DFT results

We ran PBEsol on tetragonal Ti2ZrCo3 in P4/mmm (lattice parameters set to Hf2ZrCo3 values) and found that its average DOS within approximately ±0.2 eV of the Fermi level is 1.117 states/eV per atom, its degree of spin polarisation around EF is -8.84 %, its max. atomic spin moment ms is 0.869 μB, its MAE (positive for easy axis) is -0.018 meV/atom, its MCA energy density (+ easy axis, − easy plane) is -0.186 MJ/m³ and its orbital moment m_orb of the most strongly magnetic element is 0.042 μB.
When hexagonal TiAgAl in P6_3/mmc is calculated with LDA, the average DOS within approximately ±0.2 eV of the Fermi level is 0.940 states/eV per atom, the Hill shear modulus is 65.76 GPa, the Young's modulus (Voigt–Reuss–Hill average) is 169.7 GPa, the second-order elastic constant C11 is 254.0 GPa, the second-order elastic constant C12 is 103.8 GPa and the second-order elastic constant C13 is 78.75 GPa.
We ran r²SCAN on CaRhBr6 in R-3 and found that its average DOS within approximately ±0.2 eV of the Fermi level is 0.794 states/eV per atom.
We ran HSE06 on tetragonal CoAu4Ni2Cu in P4mm (remark: doubtful: the cell isn't fully relaxed) and found that its average DOS within approximately ±0.2 eV of the Fermi level is 0.437 states/eV per atom, its degree of spin polarisation around EF is -46.73 % and its max. atomic spin moment ms is 2.471 μB.
We ran r²SCAN on tetragonal Ti3HfCN3 in P4/mmm (+4.5% uniaxial deformation along [110], cell otherwise fixed) and found that its average DOS within approximately ±0.2 eV of the Fermi level is 0.404 states/eV per atom, its strain energy is 32.52 meV/atom and its stress along the uniaxial loading direction (positive for tension) is 21.22 GPa.
When tetragonal Ba2FeNbO6 in P4/mmm (initial space group Cm) is calculated with LAK, the average DOS within approximately ±0.2 eV of the Fermi level is 0.106 states/eV per atom, the degree of spin polarisation around EF is -40.56 % and the max. atomic spin moment ms is 4.113 μB.
We ran TM on cubic Ag4SnBi in F-43m and found that its average DOS within approximately ±0.2 eV of the Fermi level is 0.370 states/eV per atom.
When fluorite-type NiSi2 (-0.75% isotropic strain within the (001) plane) is calculated with rSCAN, the average DOS within approximately ±0.2 eV of the Fermi level is 0.270 states/eV per atom and the average Fermi velocity is 7.137 10⁵ m/s.
When MnIrCoSn in F-43m (+2% uniaxial strain along [110]) is calculated with MVS, the average DOS within approximately ±0.2 eV of the Fermi level is 0.316 states/eV per atom, the average Fermi velocity is 6.024 10⁵ m/s, the degree of spin polarisation around EF is 31.57 % and the max. atomic spin moment ms is 3.641 μB.
When orthorhombic Zr3Sn in Cmcm (lattice parameters set to Ti3Sn values) is calculated with PBEsol, the average DOS within approximately ±0.2 eV of the Fermi level is 0.598 states/eV per atom.
When MnRh5Cu2 in I4/mmm is calculated with r2SCAN+rVV10, the average DOS within approximately ±0.2 eV of the Fermi level is 1.104 states/eV per atom, the degree of spin polarisation around EF is 39.70 % and the max. atomic spin moment ms is 3.693 μB.
We ran LDA on tetragonal Hg2Y3 in P4/mmm (P = 6 GPa) and found that its average DOS within approximately ±0.2 eV of the Fermi level is 1.288 states/eV per atom.
When orthorhombic ZnSnBi2 in Pmmn is calculated with r²SCAN, the average DOS within approximately ±0.2 eV of the Fermi level is 0.451 states/eV per atom.
When orthorhombic W2IrPt in Pmmm is calculated with r2SCAN-L, the average DOS within approximately ±0.2 eV of the Fermi level is 0.579 states/eV per atom and the average Fermi velocity is 4.747 10⁵ m/s.
When cubic Pd2CuGe in Fm-3m is calculated with AM05, the average DOS within approximately ±0.2 eV of the Fermi level is 0.475 states/eV per atom and the average Fermi velocity is 7.120 10⁵ m/s.
We ran r²SCAN on orthorhombic Ni3Au2AgGa2 in Amm2 and found that its average DOS within approximately ±0.2 eV of the Fermi level is 0.539 states/eV per atom.
When monoclinic ordered Y2Sn2.5Ge0.5 in C2/m is calculated with PBEsol, the average DOS within approximately ±0.2 eV of the Fermi level is 0.482 states/eV per atom.
When TiSnS2Se2 in Cm is calculated with optB86b-vdW, the average DOS within approximately ±0.2 eV of the Fermi level is 0.258 states/eV per atom.
When rhombohedral V4TiC5 in R-3m (P = 3 GPa) is calculated with AM05, the average DOS within approximately ±0.2 eV of the Fermi level is 0.413 states/eV per atom.
When Cu2InGa4 in C2/m (-3% biaxial strain in the (100) plane) is calculated with SOGGA, the average DOS within approximately ±0.2 eV of the Fermi level is 0.322 states/eV per atom and the mean biaxial stress (tension positive) is -3.672 GPa.
We ran vdW-DF-cx on Zr2WS2Se4 in P3m1 and found that its average DOS within approximately ±0.2 eV of the Fermi level is 0.257 states/eV per atom.
When Cu3BiSe4 in I-42m is calculated with LDA, the average DOS within approximately ±0.2 eV of the Fermi level is 0.557 states/eV per atom.
When Pb2ZnSnTe4 in P4/mmm (at 1.5 GPa) is calculated with SOGGA, the average DOS within approximately ±0.2 eV of the Fermi level is 0.218 states/eV per atom.
We ran LDA on cubic Ba2WTiO6 in Fm-3m (lattice parameters set to Sr2WTiO6 values) and found that its average DOS within approximately ±0.2 eV of the Fermi level is 0.260 states/eV per atom.
We ran HSE06 on Ca5In4Sn in P4/mmm and found that its average DOS within approximately ±0.2 eV of the Fermi level is 0.409 states/eV per atom.
We ran PBEsol on cubic Pd7Cd in Fm-3m (-2.4% isotropic strain within the (110) plane) and found that its average DOS within approximately ±0.2 eV of the Fermi level is 1.343 states/eV per atom, its strain energy is 13.52 meV/atom and its mean biaxial stress (tension positive) is -6.101 GPa.
We ran HSE06 on tetragonal Pd2AuAl in P4/mmm and found that its average DOS within approximately ±0.2 eV of the Fermi level is 0.242 states/eV per atom and its average Fermi velocity is 10.59 10⁵ m/s.
When LiYbAg2Sb2 in P-3m1 (-1.5% biaxial strain in the (0001) plane) is calculated with v2-sregTM, the average DOS within approximately ±0.2 eV of the Fermi level is 0.093 states/eV per atom.
We ran LDA on ZrPd8 in I4/mmm and found that its average DOS within approximately ±0.2 eV of the Fermi level is 0.957 states/eV per atom.
We ran r2SCAN+D3(BJ) on Sn3Se4Te2 in P3m1 (at 3 GPa) and found that its average DOS within approximately ±0.2 eV of the Fermi level is 0.404 states/eV per atom.
When tetragonal Nb4CrFeB4 in P4/m is calculated with r²SCAN, the average DOS within approximately ±0.2 eV of the Fermi level is 0.321 states/eV per atom, the degree of spin polarisation around EF is 0.99 % and the max. atomic spin moment ms is 2.204 μB.
When tetragonal UWN4 in P4/mmm (+1.5% equibiaxial strain in (001), other strain components zero) is calculated with LDA+SOC, the average DOS within approximately ±0.2 eV of the Fermi level is 0.490 states/eV per atom.